With r²SCAN, we obtain for W3Ge [Pm-3n] (remark: without LO-TO splitting) a maximum zone-center phonon frequency (no LO-TO splitting) of 249 1/cm.
With MS0, we obtain for Zr2GaC [P63/mmc] a calculated energy gap of 0.0 eV.
Calculations on ZnSiN2 [I-42d] (at 2.5 GPa) with CAM-B3LYP yield a calculated energy gap of 7.9 eV.
With GGA-PBEsol, we obtain for Lu2NiZn [Fm-3m] an atomic volume of 19 Å³/atom.
Calculations on SrSiF [R-3m] with SOGGA11 (remark: doubtful: it relaxed to a cell whose proportions differ from the given one's by over 8%) yield a heat of formation of -2.0 eV per atom.
With r²SCAN, we obtain for Co2Al5 [C2/m] a lattice constant a of 8.398 Å, a b-axis length of 3.588 Å, a lattice parameter c of 6.088 Å, a calculated density of 4.614 g/cm^3, an avg. NN distance rNN of 2.535 Å and a conventional unit-cell parameter β of 97.42 °. As measured, Co2Al5 (P63/mmc) has a density of 4.329 g/cm³ (X-ray).
Calculations on RbK3Na2As2 [P3m1] with GGA-PBEsol yield a shear modulus (VRH average) of 10.16 GPa, an E_VRH of 25.23 GPa, a c11 of 33.47 GPa, a c12 of 11.19 GPa and a c13 of 8.54 GPa.
With r²SCAN, we obtain for ordered Ga0.25In0.75As [P2/m] an average DOS within approximately ±0.4 eV of the Fermi level of 0.384 states/eV per atom and a frequency of the highest optical mode at Γ in the computed cell of 192.2 1/cm.